Computed values

- Cs2LiGaF6 (P-3m1): GGA-PBEsol lattice constant a 6.196 angstrom, lattice parameter c 5.073 angstrom, ρ 4.495 g/cm^3, mean distance to the closest neighbouring atom 2.161 angstrom, average nearest-neighbor distance around F (CN = 2) 1.969 angstrom; vs observed: a = 6.249, c = 5.086 Å
- CsI3 (Pnma), S substituting for I (4-fold site), 1 in 24: GGA-PBEsol lattice constant a 10.63 angstrom, b-axis length 6.819 angstrom, lattice parameter c 10.26 angstrom, average nearest-neighbor distance at the 2-coordinate dopant site 2.635 angstrom, relative variation of the volume per atom -0.082 %
- Ge3Si3N8 (P-6, #174): GGA-PBEsol lattice constant a 7.834 angstrom, lattice parameter c 2.994 angstrom
- WO3 (P4/nmm), Nb substituting for W, 25% Nb: GGA-PBE lattice constant a 5.418 angstrom, lattice parameter c 3.966 angstrom, average nearest-neighbor distance at the 5-coordinate dopant site 1.940 angstrom, relative variation of the volume per atom 1.727 %
- AlBN2 (Pm, #6): r²SCAN lattice constant a 3.135 angstrom, b-axis length 2.785 angstrom, lattice parameter c 4.482 angstrom
- Zr3HfCN3 (Pmmm, #47), W_Hf, substituted fraction x = 1/4: r²SCAN lattice constant a 3.244 angstrom, b-axis length 4.585 angstrom, lattice parameter c 6.503 angstrom, average nearest-neighbor distance at the 6-coordinate dopant site 2.306 angstrom, relative variation of the volume per atom -0.985 %
- Sc2LaAlO6 (R3), Ga substituting for Al, 1 in 4: GGA-PBE lattice constant a 5.442 angstrom, lattice parameter c 14.46 angstrom, average nearest-neighbor distance at the 6-coordinate dopant site 2.071 angstrom, relative variation of the volume per atom 0.711 %
- Cu3In2AlO6 (P-3m1): GGA-PBEsol lattice constant a 3.150 angstrom, lattice parameter c 17.34 angstrom